Calculated properties

ordered Si$_{0.5}$Sn$_{0.5}$ (space group R-3m, rhombohedral) by GFN1-xTB (tight binding) → cell volume per atom 26.5 A^3/atom
CuK$_2$F$_4$ (space group C2/m, monoclinic), lattice parameters set to K$_2$AgF$_4$ values by r²SCAN → calculated bandgap 1.25 eV
HgS (space group P63mc) by PBEsol → lowest optical phonon frequency at Γ (imaginary shown as negative) 22.43 1/cm
In$_9$Ni$_4$La$_{11}$ (space group Cmmm, orthorhombic) by r2SCAN+SOC → electronic density of states near the Fermi level (within about 0.4 eV) 0.641 states/eV per atom
VZr$_2$HfN$_4$ (space group Pmm2, orthorhombic), FM ordering by PBE → cell volume per atom 11.4 A^3/atom
Pt$_3$Sb (space group I4/mmm, tetragonal), +1.5% shear deformation between [100] and [001] by PBEsol → E$_{strain}$ 0.661 meV/atom, shearing stress 0.842 GPa
Zr$_6$BSnSi (space group P-6, hexagonal) by PET-OMat-S (machine-learned potential) → cell volume per atom 19.8 A^3/atom
NiPdSi (space group P-62m, hexagonal), uniaxial strain ∥ [0001]: +1.5% by PBEsol → cell parameter a 6.053 Å, cell length c 3.496 Å, density 8.676 g/cm^3, average nearest-neighbor distance ⟨d$_{NN}$⟩ 2.347 Å, shortest bond length from Pd to its first coordination sphere 2.431 Å, longest Pd–X distance (X = first-shell neighbor) 2.754 Å
SiGe5N8 (space group I-4), +1% biaxial strain in the (001) plane by r²SCAN (remark: doubtful) → directionally averaged hole effective mass (harmonic mean) 1.552 m_e
Al$_8$Fe$_4$Y (space group I4/mmm, tetragonal), ε$_{biax}$ = -0.8% in the (001) plane by PBEsol → calculated bandgap 0.00 eV
demicheleite-(I) (BiSI) (space group Pnma, orthorhombic), -4.5% axial strain along [100] at fixed cross-section by PET-OMAD-S+D3(BJ) (machine-learned potential) → E$_{strain}$ 10.89 meV/atom, uniaxial stress σ (positive in tension) -3.122 GPa
ZrNBr, free-standing 2D crystal by SevenNet-l3i5+D3(BJ) (machine-learned potential) → lowest optical phonon frequency at Γ (imaginary shown as negative) 36.65 1/cm
RbAgCrO3 (space group Pnma) by PBE+U → largest atomic spin magnetic moment 2.120 Bohr magnetons
Sn$_3$CuAu$_2$ (space group P-3m1, trigonal), +1.5% axial strain along [0001] at fixed cross-section by PBEsol → electronic density of states near the Fermi level (within about 0.4 eV) 0.350 states/eV per atom, E$_{strain}$ 2.440 meV/atom, uniaxial stress σ (positive in tension) 2.492 GPa
Ga2TeSe, sheet by LDA → directionally averaged hole effective mass (harmonic mean) 0.178 m_e, average two-dimensional elastic modulus E$_{2D}$ 67.25 N/m
BC$_2$N (space group P222$_1$, orthorhombic) by PBE0 → calculated lowest direct band-gap energy E$_{dir}$ 4.100 eV